{"compound": "Ag2CrF8", "space_group": "P-1", "method": "r²SCAN", "enthalpy of formation [eV/atom]": -1.9}